DFT results

formula & case & functional & remark & result \\
\hline
amorphous Si$_{2}$N$_{2}$O (1.7 NH$_{2}$/nm², 3.4 OH/nm², 3.4 NH/nm²) & aniline adsorbed, 1.18 nm² cell & r2SCAN+rVV10 & one patch of a glass that a learned potential made; the slab has a lower form & minimum H(molecule)–N(surface) distance 2.06 Å; sum of the Bader net atomic charges over the adsorbed molecule 0.02 e \\
amorphous Si$_{3}$N$_{4}$ with surface densities of 4.3 NH$_{2}$ and 4.3 NH per nm² & H2O adsorbed on a full inhibitor layer of benzotriazole (bound by benzotriazole + NH2* → C6H4N3* + NH3; 3.4 per nm²), 1.16 nm² cell & r2SCAN+rVV10 & one patch of a glass that a learned potential made; the slab has a lower form & minimum H(molecule)–N(surface) distance 2.00 Å; minimum O(molecule)–H(surface) distance 2.14 Å; sum of the Bader net atomic charges over the adsorbed molecule -0.03 e \\